First-principles data

When Sn on Cd's site in chalcopyrite CdSnAs2 [I-42d] is calculated with r²SCAN+rVV10 with HSE06 band edges (remark: further charges may be stable), the transition level above valence band (+2/+1) is 0.26 eV, the transition level below conduction band (+2/+1) is 0.01 eV, the transition level above valence band (+1/0) is 0.27 eV and the transition level below conduction band (+1/0) is 0.00 eV. We ran DD-RSH-CAM on Li on Be's site in Na2BeB2O5 [C2/c] (remark: further charges may be stable) and found that its transition level above valence band (+1/0) is 3.12 eV, its transition level below conduction band (+1/0) is 6.52 eV, its transition level above valence band (0/-1) is 3.30 eV and its transition level below conduction band (0/-1) is 6.34 eV. When a substitutional N impurity at the S site (N_S) in Cu3NbSe2S2 [Cmm2, orthorhombic] is calculated with HSE06, the transition level above valence band (0/-1) is 0.58 eV and the transition level below conduction band (0/-1) is 1.74 eV. We ran r²SCAN with HSE06 band edges on interstitial Al in Al2SiO5 [Pnnm] (remark: further charges may be stable) and found that its transition level above valence band (+3/+2) is 2.28 eV, its transition level below conduction band (+3/+2) is 4.54 eV, its transition level above valence band (+2/+1) is 3.58 eV and its transition level below conduction band (+2/+1) is 3.25 eV. When an interstitial H atom (H_i) in lithium hexatitanate [C2/m, monoclinic] is calculated with r²SCAN with HSE06 band edges, the transition level above valence band (+1/0) is 3.92 eV and the transition level below conduction band (+1/0) is 0.71 eV. When an As-on-Ga antisite adjacent to an As-on-Ga antisite (As_Ga–As_Ga) in gallium(III) arsenide is calculated with HSE06 (remark: the host may rearrange around As_Ga–As_Ga(0)), the transition level above valence band (+2/0) is 0.71 eV and the transition level below conduction band (+2/0) is 0.64 eV. We ran HSE06 on a Ge interstitial (Ge_i) in cristobalite-like germanium diselenide [I-42d, tetragonal] (remark: further charges may be stable) and found that its transition level above valence band (+2/0) is 1.30 eV, its transition level below conduction band (+2/0) is 1.16 eV, its transition level above valence band (0/-2) is 1.94 eV and its transition level below conduction band (0/-2) is 0.52 eV. We ran r²SCAN+rVV10 with HSE06 band edges on a P vacancy (V_P) in Sr2ZnP2 [Ibam, orthorhombic] (remark: further charges may be stable) and found that its transition level above valence band (+2/+1) is 0.26 eV and its transition level below conduction band (+2/+1) is 1.14 eV. We ran r²SCAN with HSE06 band edges on an In vacancy (V_In) in Ag2ZnIn2S5 [Cm, monoclinic] (site 2a at 0.81 0 0.8) (remark: further charges may be stable) and found that its transition level above valence band (+1/-1) is 0.33 eV, its transition level below conduction band (+1/-1) is 0.91 eV, its transition level above valence band (-2/-3) is 0.99 eV and its transition level below conduction band (-2/-3) is 0.25 eV. When Co on the Er site in KErO2 [R-3m] is calculated with r²SCAN with HSE06 band edges (remark: further charges may be stable; 4f levels left out), the transition level above valence band (0/-1) is 2.30 eV, the transition level below conduction band (0/-1) is 3.34 eV, the transition level above valence band (-1/-2) is 4.53 eV and the transition level below conduction band (-1/-2) is 1.11 eV. We ran HSE06 on an Al vacancy (V_Al) in rhombohedral aluminium carbide [R-3m, rhombohedral] (site 6c at 0 0 0.29) and found that its transition level above valence band (-2/-3) is 1.51 eV and its transition level below conduction band (-2/-3) is 0.64 eV. When interstitial Pd in PdSeO3 [C2/m] is calculated with r²SCAN+rVV10 with HSE06 band edges, the transition level above valence band (+2/+1) is 0.01 eV, the transition level below conduction band (+2/+1) is 2.19 eV, the transition level above valence band (+1/0) is 1.06 eV and the transition level below conduction band (+1/0) is 1.13 eV. When an interstitial H atom (H_i) in ordered Ga0.5Al0.5Sb [P-4m2, tetragonal] is calculated with HSE06, the transition level above valence band (+1/-1) is 0.58 eV and the transition level below conduction band (+1/-1) is 0.52 eV. We ran HSE06 on an O vacancy (V_O) in ordered PbZr0.8Ti0.2O3 [Cm, monoclinic] (site 4b at 0.16 0.24 0.12) (remark: further charges may be stable) and found that its transition level above valence band (+2/0) is 3.01 eV and its transition level below conduction band (+2/0) is 0.99 eV. We ran HSE06 on La on Ba's site in Ba2SrTeO6 [R-3] and found that its transition level above valence band (+1/-1) is 4.11 eV and its transition level below conduction band (+1/-1) is 1.17 eV. We ran PBE0 on a Sn vacancy adjacent to a substitutional F impurity at the O site (V_Sn–F_O) in rutile stannic oxide [P4_2/mnm, tetragonal] (remark: the host may rearrange around F_O–v_Sn(0); F_O–v_Sn can rearrange into a lower defect) and found that its transition level above valence band (0/-2) is 2.34 eV.